r²SCAN+rVV10 predicts that the band of the Si-O stretch of OH bonded to Si (mixed with the motion of the slab's own bonds; bend of OH bonded to Si; the higher in wavenumber of 2 such; 2 modes per cell) at the reacting site after the step O-HfBr3* + H2O → O-HfBr2(OH)* + HBr (earlier: HfBr4 binds at O-H and loses Br as HBr) on OH-terminated α-cristobalite SiO2(101) with 4.9 single Si-OH groups per nm² (1.6 nm² surface cell) (remark: the product may have lower forms) has a ⟨d⟩ of the stretching bonds of 1.628 Å, a k∥ (Cartesian, interatomic, along the bond) of 26.8 eV/Å² and a relative contribution of the named vibration to the band of 59 %.
GGA-PBEsol gives the band of the Hf-O stretch of OH bonded to Ge and Hf (mixed with the antisymmetric Hf-Cl stretch of Cl bonded to Hf; one mode per cell) at the reacting site after the step O-H* + HfCl4 → O-HfCl3* + HCl on germanium (100)-(2×1) surface with one OH group and one hydrogen atom per dimer and the groups lined up on one side of the row (1.3 nm² surface cell) (remark: the product may have lower forms) a ⟨d⟩ of the stretching bonds of 2.203 Å.
rev-vdW-DF2 gives the band of the antisymmetric Hf-Cl stretch of Cl bonded to Hf (one mode per cell) at the reacting site after the step O-H* + O-HfCl3* → (O)2HfCl2* + HCl (earlier: HfCl4 binds at O-H and loses Cl as HCl) on amorphous InGaZnO4 surface with 6.9 OH groups per nm² (1.2 nm² surface cell) (remark: one small patch, and a learned potential made the glass; the product may have lower forms) a ⟨d⟩ of the stretching bonds of 2.360 Å.
GGA-PBEsol gives the band of the C-H stretch of CH bonded to two C and two Ru (one mode per cell) at the reacting site before the step C5H5* → C5H4* + H* (earlier: Cp is adsorbed alone) on pristine Ru(0001) (1.0 nm² surface cell) a ⟨d⟩ of the stretching bonds of 1.101 Å.
GGA-PBEsol gives the band of the Hf-O stretch of O bonded to three Hf and Si (mixed with the skeletal bend at Si bonded to two Cl, two O and Si; one mode per cell) at the reacting site after the step O-H* + Si2Cl6 → O-Si(SiCl3)Cl2* + HCl (SiCl3 = trichlorosilyl) on hydroxyl-terminated monoclinic HfO2(-111) with 2.3 terminal and 2.3 bridged OH per nm² (1.3 nm² surface cell) (remark: the product may have lower forms) a ⟨d⟩ of the stretching bonds of 2.330 Å.
GGA-PBEsol gives the band of the Se-H stretch of weakly hydrogen-bonded SeH bonded to Si (one mode per cell) at the reacting site after the step H2Se(g) → SeH* + H* (at the two atoms of one dimer (bare Si and bare Si)) on otherwise Cl-covered Si(001)-2×1 (2.4 nm² cell) (remark: the product may have lower forms) a ⟨d⟩ of the stretching bonds of 1.491 Å.
GGA-PBEsol gives the band of the S-H stretch of hydrogen-bonded SH2 bonded to Zn (one mode per cell) at the reacting site after the step S-H* + HfCl4 → S-HfCl3* + HCl on H2S-covered zinc-blende ZnS(110) (one molecule per topmost Zn, degree of dissociation into SH and H equal to 1/3) (1.2 nm² surface cell) (remark: the product may have lower forms) a ⟨d⟩ of the stretching bonds of 1.414 Å.
r²SCAN+rVV10 predicts that the band of the antisymmetric C-H stretch of CH3 bonded to Si (6 modes per cell) at the reacting site after the step O-H* + SiMe3(NMe2) → O-SiMe3* + HNMe2 on TiN(111) with a full layer of O where the next N would be and H on 1/3 of those O (0.9 nm² surface cell) (remark: an idealized termination; the product may have lower forms) has a ⟨d⟩ of the stretching bonds of 1.093 Å and a k∥ (Cartesian, interatomic, along the bond) of 30.3 eV/Å².
GGA-PBEsol predicts that the band of the antisymmetric Si-N stretch of NH bonded to two Si (the higher in wavenumber of 2 such; one mode per cell) at the reacting site after the step N-H* + Si(nPr)Cl3 → N-Si(nPr)Cl2* + HCl on β-Si3N4(0001) with surface densities of 6.0 nm⁻² for NH2 and 6.0 nm⁻² for NH (1.5 nm² surface cell) (remark: the product may have lower forms) has a ⟨d⟩ of the stretching bonds of 1.709 Å.
r²SCAN+rVV10 predicts that the band of the symmetric Rh-N stretch of NH bonded to N and two Rh (mixed with the skeletal bend at NH bonded to N and two Rh; skeletal bend at Rh bonded to N and 9 Rh; one mode per cell) at the reacting site after the step N2H4 → NHNH2* + H* (N2H4 dissociates at a bond to H) on bare Rh(111) (1.0 nm² cell) (remark: the product may have lower forms) has a ⟨d⟩ of the stretching bonds of 2.062 Å, a k∥ (Cartesian, interatomic, along the bond) of 6.7 eV/Å² and a relative contribution of the named vibration to the band of 45 %.
rev-vdW-DF2 predicts that the band of the O-H stretch of hydrogen-bonded OH bonded to two Al and Zn (the higher in wavenumber of 2 such; one mode per cell) at the reacting site after the step O-SiMe3* + ZnEt2 → O-ZnEt* + SiMe3Et (earlier: SiMe3(NMe2) binds at O-H and loses NMe2 as HNMe2) on hydroxylated α-Al2O3(0001) (15.3 bridging OH/nm²) (1.4 nm² surface cell) (remark: the product may have lower forms) has a ⟨d⟩ of the stretching bonds of 0.982 Å.
GGA-PBEsol predicts that the band of the symmetric Hf-Cl stretch of Cl bonded to Hf (one mode per cell) at the reacting site after the step HfCl4 → HfCl3* + Cl* on WO3(001) (monoclinic, clean surface) (1.1 nm² surface cell) (remark: the product may have lower forms) has a ⟨d⟩ of the stretching bonds of 2.293 Å.